DFT results

hydroxylated (-111) surface of monoclinic HfO₂ (2.3 terminal OH/nm², 2.3 bridging OH/nm², 2.3 H₂O/nm²), C atom (in C4H12NSi; bonded to 2 H, N and C; C-N 1.48 Å, C-C 1.52 Å) of the adsorbed product of the step O-H* + SiH2(NEt2)2 → O-SiH2(NEt2)* + HNEt2, surface concentration Γ = 0.76 nm⁻² / HSE06 ΔSCF on r2SCAN+rVV10 geometries (remark: its lab check passed, but had no case like this; the product may have lower forms) / core-level C 1s binding energy (from the vacuum level of the adsorbate-free surface, calibrated to one measured line): 290.80 eV